Calculated properties

Formula	Theory	Remark	n-type barrier height [eV]	p-type barrier height [eV]
monolayer MoTe2 on Ru(0001)	r2SCAN+rVV10 with HSE06 band edges	this method failed a lab check: a barrier's change between two contacts, against spectra	0.736	0.639